First-principles data

Q: What does LAK on r²SCAN geometries give for a Zn atom (bonded to 5 O; 3.83 Å from the defect) at interstitial H (charge -1; as a hydroxyl; nearest metals In at 2.5 Å, Zn at 2.7 Å, In at 2.7 Å, In at 2.8 Å and In at 3.1 Å) in a-InGaZnO (In:Ga:Zn = 3:1:1) (remark: such values missed their lab check; a learned potential made the glass; it may ionize in a larger cell; metals trap two of the electrons, and in HSE06 such forms are almost never as stable as charge +1; includes a lasting rearrangement of the glass)?
A: The quadrupole coupling C_Q of ⁶⁷Zn is 29.0 MHz.

Q: What does RPBE give for an isolated Mo adatom on Cu(111) with 25% Ir in the top layer (remark: not checked against measurements; the adatom is metastable, as it's lower once it enters or rearranges the surface; it may sink or react before it hops; the added element's arrangement is assumed)?
A: The hopping diffusion barrier in the easiest direction is 0.749 eV and the barrier for exchange with a surface atom is 0.836 eV.

Q: What does LAK + Boltzmann transport with a constant mean free path give for Ti<sub>6</sub>O (space group P-31c) (r2SCAN structure) (remark: the same calculation in r2SCAN missed its lab check)?
A: The ordinary weak-field Hall coefficient at 295 K (negative if electron-like) (field along a) is 6.00 ×10⁻¹⁰ m³/C, the ordinary weak-field Hall coefficient at 295 K (negative if electron-like) (field along c) is -4.77 ×10⁻¹⁰ m³/C and the ordinary weak-field Hall coefficient at 295 K (negative if electron-like) (averaged over directions) is 2.41 ×10⁻¹⁰ m³/C.

Q: What does r²SCAN+rVV10//rev-vdW-DF2 give for Al(C2H5)3 adsorbed on Al/Sc-terminated Al3Sc(111) (remark: the same calculation in rev-vdW-DF2 missed its lab check on binding energies)?
A: The harmonic free energy of adsorption at 10 Pa (200 °C) is -0.08 eV, the harmonic free energy of adsorption at 10 Pa (300 °C) is 0.21 eV and the harmonic free energy of adsorption at 10 Pa (400 °C) is 0.50 eV.

Q: What does rev-vdW-DF2 give for the elementary step CH<sub>2</sub>C* + O* → CHC* + OH* on Mo(321) (remark: not checked against measurements)?
A: The reaction energy (each species adsorbed separately) is 0.07 eV.

Task: estimate the HSE06+D3(BJ)//r²SCAN+rVV10 result for a single chromium adatom on the hydrogen-terminated (111) surface of silicon (one hydrogen atom per top-layer atom) (remark: the same calculation in r2SCAN+rVV10 missed its lab check on metal adatoms; may depend on the cell and k-mesh).
Answer: adsorption energy from the free atom (negative if bound) -0.967 eV

Task: estimate the RPBE ΔSCF on r²SCAN+rVV10 geometries result for an S atom (in F3S, which has no bond to the surface; bonded to 3 F) of reacted SF6 (split into F3S (with no bond to the surface) and 3 × F (on Ru)) on (0001) face of ruthenium with 25% of its hcp hollows filled by oxygen in a 2×2 superstructure (coverage 0.99 per nm²) (remark: not checked against measurements; other products may be lower; a charge-transfer final state, so the main line may lie higher).
Answer: core-level S 2p3/2 binding-energy shift (relative to S bonded to 6 F in gaseous SF6, after adding the adsorbate-free surface's work function) -6.34 eV

Q: What does transition-state theory on rev-vdW-DF2//r²SCAN+rVV10 give for the reaction O-H* + hexyne → O-(hexyne·H)* (hexyne = 3-hexyne) on amorphous MoO<sub>3</sub> slab with a surface OH density of 4.1 per nm², modeling the native oxide on molybdenum (1.46 nm² cell, gas at 10 Pa) (remark: this method missed its lab check on sticking probabilities; one patch of a glass that a learned potential made)?
A: The Arrhenius activation energy of the reaction from the adsorbed state (250 °C) is 0.70 eV, the log10 of the rate constant of the reaction from the adsorbed state in s⁻¹ (250 °C) is 5.2 and the log10 of the forward rate per site in s⁻¹, ignoring the reverse reaction (250 °C) is -3.5.

Task: estimate the ωB97M-V/C-PCM//B3LYP-D4 result for the aqueous-phase Ge–Ge cleavage reaction of GeH<sub>2</sub>(GeH<sub>3</sub>)-GeH<sub>3</sub> (a cluster model for Ge) with HCl (3 further explicit waters, etchant at 1 mol/L, its parts already together, direct path with no adduct) (remark: this method missed its lab check).
Answer: Gibbs energy of the reactant complex relative to the separated reactants (25 °C) 54.6 kJ/mol, Gibbs energy of the transition state relative to the separated reactants (Ge-Cl forms, Ge-Ge breaks and 2 H transfers, 25 °C) 152.2 kJ/mol and Gibbs energy of the product complex relative to the separated reactants (25 °C) 20.2 kJ/mol

Task: estimate the r²SCAN+rVV10//rev-vdW-DF2 result for splitting of chemisorbed CH<sub>3</sub>CH<sub>2</sub>C into adsorbed CH<sub>3</sub>CHC and a hydrogen adatom on Si-terminated C54-type TiSi<sub>2</sub>(111) (remark: the same calculation in rev-vdW-DF2 missed its lab check).
Answer: activation barrier from the adsorbed reactant 0.63 eV

Task: estimate the PBE0-D3(BJ) result for the gas-phase reaction Zr(SiH3)(NMe2)3 → Zr(NMe2)3 + SiH3 (remark: not checked against measurements).
Answer: bond dissociation enthalpy at 298 K 274.2 kJ/mol and reaction entropy at 298 K and 1 bar 162 J/(mol K)

Task: estimate the HISS result for a Pt<sub>Ga</sub> center in CuAu-type GaInAs<sub>2</sub> (net spin 1 μB at charge 0 and 0 μB at charge -1) (remark: such values missed their lab check).
Answer: vertical emission energy if radiative (electron capture at charge 0) 0.19 eV, vertical photoionization energy (electron release from charge -1) 0.56 eV, vertical emission energy if radiative (hole capture at charge -1) 0.39 eV and vertical photoionization energy (hole release from charge 0) 0.75 eV

Q: What does r2SCAN give for a Ga atom (bonded to 4 O; 3.33 Å from the defect) at interstitial H (charge -1; as a hydroxyl; nearest metals Ga at 2.4 Å, Zn at 2.7 Å, In at 2.7 Å, In at 2.9 Å and Ga at 2.9 Å) in low-density non-crystalline InGaZnO<sub>4</sub> (mass density 4.75 g/cm³) (remark: not checked against measurements; a learned potential made the glass; it may ionize in a larger cell; metals trap two of the electrons, and in HSE06 such forms are almost never as stable as charge +1; without the cell's charged background, about 0.2 eV higher per unit of positive charge; with the core hole its sign may differ)?
A: The initial-state Ga 1s binding-energy shift (relative to its element's mean in the defect-free film) is -0.07 eV and the initial-state Ga 1s binding-energy shift (relative to the same atom without the defect) is -0.04 eV.

Task: estimate the r²SCAN + a Boltzmann size-effect model result for MnP-type PdSi ((101) top surface, current in that plane and perpendicular to [010], single crystal with fully diffuse surfaces) (remark: not checked against measurements; its bulk resistivity comes from a calculation that missed its lab check).
Answer: thin-film resistivity at 295 K (5 nm thick) 31.4 μΩ cm, thin-film resistivity at 295 K (10 nm thick) 23.3 μΩ cm and thin-film resistivity at 295 K (20 nm thick) 18.8 μΩ cm

Task: estimate the r²SCAN + SOC + Boltzmann transport with a constant mean free path result for SnAgLu (space group P6<sub>3</sub>mc) (r2SCAN structure) (remark: the same calculation in r2SCAN missed its lab check; the mean Hall coefficient's sign depends on the scattering that is assumed; so anisotropic that a polycrystal's value can lie far from the mean).
Answer: ordinary weak-field Hall coefficient at 295 K (negative if electron-like) (field along a) -19.9 ×10⁻¹⁰ m³/C, ordinary weak-field Hall coefficient at 295 K (negative if electron-like) (field along c) 0.757 ×10⁻¹⁰ m³/C and ordinary weak-field Hall coefficient at 295 K (negative if electron-like) (averaged over directions) -13.0 ×10⁻¹⁰ m³/C

Q: What does transition-state theory on ωB97M-V//PBE0-D3(BJ) give for the gas-phase reaction Se(NEt2)2 → Se(NHEt)(NEt2) + C2H4 (remark: not checked against measurements)?
A: The log10 of the high-pressure rate constant in s⁻¹ (200 °C) is -17.0, the log10 of the high-pressure rate constant in s⁻¹ (300 °C) is -11.7 and the log10 of the high-pressure rate constant in s⁻¹ (400 °C) is -7.9.